First-principles data

We ran PW6B95-D3(BJ)//ωB97X-D3(BJ) on the reactant complex of the gas-phase oxygen transfer Cu(hfac) + N2O → CuO(hfac) + N2 (singlet; hfac: hexafluoroacetylacetonate) (remark: not checked against measurements) and found that its enthalpy at 298 K with respect to the infinitely separated reactants is -70.1 kJ mol⁻¹. We ran RPBE on r2SCAN+rVV10 geometries on polar o-phase (Pca21) Hf0.5Zr0.5O2(001) with RuAl(110) top and bottom contacts shorted together (8 cation planes thick, ordered alloy, CsCl-type RuAl strained to fit the film, abrupt single-domain model, polarization counted from cubic fluorite, with 1/2 O removed and 1/2 F added for each outermost cation at its top interface, at the bottom electrode) (remark: the same calculation in r2SCAN+rVV10 missed its lab check; includes any change in the interface's bonding) and found that its n-type SBH difference between polarization states (away from minus toward the electrode) is -0.03 eV. We ran DFT (PBEsol) on Ni substituting for Ir at the Σ3 (112)[1-10] symmetric tilt grain boundary in CsCl-type IrAl (one solute atom per 0.88 nm²) (remark: not checked against measurements) and found that its energy of the solute at its most stable segregation site minus that on a substitutional site in bulk IrAl is -0.30 eV. When monoclinic HfO2 (P21/c) in which lanthanum takes 12.5% of the metal sites by successively filling neighboring metal planes normal to the polar phase's c axis and is compensated by vacancies at 3.12% of the oxygen positions (Hf28La4O62 supercell, zero stress) is calculated with DFT (PBEsol) (remark: not checked against measurements), the shortest axis of the pseudocubic unit cell is 5.149 Å, the intermediate pseudocubic lattice parameter is 5.224 Å and the pseudocubic long-axis length is 5.329 Å. We ran harmonic transition-state theory on RPBE//rev-vdW-DF2 on the decomposition of surface-bound Ni(CH2CHCH2) to surface-bound Ni(CH2CHCH) and hydrogen adatom on Ni(111) and found that its log10 k_fwd (s⁻¹) at 200 °C is 2.3, its log10 k_fwd (s⁻¹) at 300 °C is 4.0, its log10 k_fwd (s⁻¹) at 400 °C is 5.2 and its log10 of the reverse rate constant in s⁻¹ at 300 °C, per site at unit coverages is 9.6. We ran TASK on r2SCAN+rVV10 geometries on a shorted capacitor of polar (Pca21) Hf0.5Zr0.5O2 (001) between W(110) electrodes (8 cation planes thick, ordered alloy, bcc W strained to fit the film, abrupt single-domain model, polarization counted from cubic fluorite, with Ta in place of the metal of the electrode's first plane at its top interface, polarized away from the top interface) (remark: not checked against measurements) and found that its out-of-plane internal field E_int in the film (positive if parallel to the polarization) is 4.2 MV/cm. When an O atom (bonded to 2 In and 2 Zn at 1.95 to 2.25 Å) in amorphous InGaZnO_x (In/Ga/Zn molar ratio 1/1/2) (quenched structure 8, no defects) is calculated with r2SCAN with semicore states (remark: such values missed their lab check; a learned potential made the glass), the ¹⁷O NMR quadrupolar coupling parameter C_Q is 2.20 MHz. We ran LAK on r2SCAN geometries on a Zn atom (bonded to 3 O; to 4 O without the defect; 2.40 Å from the defect) at interstitial H (charge -1; as a hydroxyl; nearest metals Zn at 2.4 Å, In at 2.6 Å, In at 2.6 Å, In at 2.7 Å and In at 2.9 Å) in amorphous In-Zn oxide (In:Zn = 5:1) (remark: such values missed their lab check; a learned potential made the glass; metals trap two of the electrons, and in HSE06 such forms are almost never as stable as charge +1; includes a lasting rearrangement of the glass) and found that its C_Q(⁶⁷Zn) is -7.9 MHz. We ran transition-state theory on PBEsol with r2SCAN+rVV10's prefactor on a Si adatom on Mo(211) (remark: the same calculation in r2SCAN+rVV10 missed its lab check on barriers; the prefactor is assumed, and may be tenfold off) and found that its site-exchange rate per path with a top-layer atom, 25 °C is 1.9e-16 s⁻¹, its site-exchange rate per path with a top-layer atom, 100 °C is 9.7e-11 s⁻¹, its site-exchange rate per path with a top-layer atom, 250 °C is 0.00031 s⁻¹ and its site-exchange rate per path with a top-layer atom, 400 °C is 1.2 s⁻¹. We ran rev-vdW-DF2 on the reaction Ru(chd)(CO)3* → Ru(CO)3* + chd* on Al-terminated RuAl(100) precovered with 14.9 Al per nm² (1.61 nm² cell, chd: 1,3-cyclohexadiene) (remark: this method missed its lab check on clean surfaces' barriers; the layer is metastable; DFT didn't follow the whole path) and found that its transition-state energy relative to the gas-phase reactant is -0.64 eV. When the reaction O-H* + Sn(OMe)4 → O-Sn(OMe)3* + MeOH (first ligand exchange) on amorphous InGaZnO4 with a surface OH density of 6.9 nm⁻² (simulation cell of area 1.16 nm²) is calculated with transition-state theory on HSE06-D3(BJ)//r2SCAN+rVV10 (remark: r2SCAN+rVV10 missed its lab check on barriers; one patch of a glass that a learned potential made; the products lie above the transition state), the log_10 k(100 °C) for barrier crossing by the adsorbed reactant (k in s⁻¹) is 5.0, the log_10 k(200 °C) for barrier crossing by the adsorbed reactant (k in s⁻¹) is 6.3, the log_10 k(300 °C) for barrier crossing by the adsorbed reactant (k in s⁻¹) is 7.1 and the log_10 k(400 °C) for barrier crossing by the adsorbed reactant (k in s⁻¹) is 7.7. When Hg-doped InSb (F-43m, 4.5×10²⁰ cm⁻³, 3.12% of In sites substituted) (periodically arranged neutral impurities, cell dimensions from r2SCAN+rVV10 for the undoped crystal, no spin-orbit interaction) is calculated with LAK on r2SCAN geometries (remark: not checked against measurements), the free-hole-to-acceptor ratio p/NA is 1. We ran transition-state theory on PBEsol on an isolated Mo adatom at a close-packed step edge of V(110) (remark: the same calculation in r2SCAN+rVV10 missed its lab check on barriers; the adatom is metastable, as it's lower once it enters or rearranges the surface) and found that its jump rate per path over the step edge to the lower terrace at 25 °C is 1.1e-13 s⁻¹, its jump rate per path over the step edge to the lower terrace at 100 °C is 1.4e-08 s⁻¹, its jump rate per path over the step edge to the lower terrace at 250 °C is 0.0086 s⁻¹ and its jump rate per path over the step edge to the lower terrace at 400 °C is 14 s⁻¹. When a Si dangling bond (backed by three Si) with added F near the interface of SiO2 on Si0.75Ge0.25(001) strained to Si (0.8 Å into the Si0.75Ge0.25 from interface 2) is calculated with DFT (r2SCAN) (remark: one site in one model; the site was built around H, so may be tight; a lower structure may be missing; not checked against measurements), the F binding energy (positive if bound) relative to interstitial F 8.4 Å into Si0.75Ge0.25, Fermi level at the Si0.75Ge0.25 VBM is 2.63 eV, the fluorine binding energy (> 0 if bound) relative to the interstitial 8.4 Å within Si0.75Ge0.25, EF at mid-gap of Si0.75Ge0.25 is 2.91 eV and the binding energy (positive if bound) relative to interstitial F 8.4 Å into the Si0.75Ge0.25, Fermi level at the CBM of Si0.75Ge0.25 is 2.60 eV. When a defect pair of C-site S and F at an interstitial site in 4H-SiC (P6_3mc) (4H polytype, charge -1, on the C site with 4 Si at 1.88 to 1.90 Å, atom: Si with 3 C at 1.85 to 1.86 Å, 1 S at 2.30 Å and 3 Si at 2.53 to 2.55 Å, 2.3 Å from the defect) is calculated with HSE06 ΔSCF on r2SCAN geometries (remark: such values missed their lab check; the frozen core may make Si's shifts 10 to 20% too large), the Si 2p BE shift referenced to the same crystallographic site in the pristine host is -1.27 eV and the Si 2p XPS chemical shift vs. the mean of all silicon sites in the defect-free crystal is -1.29 eV. When hexafluoroacetylacetone (enol) adsorbed on fluorinated bixbyite Y2O3(111), with 3.1 bridging F per nm² (molecular adsorption, coverage 0.52 nm⁻²) is calculated with rev-vdW-DF2//r2SCAN+rVV10 (remark: not checked against measurements; at best metastable, as a reacted form is lower in r2SCAN+rVV10), the Ead (negative values indicate attraction to the surface) is -2.11 eV.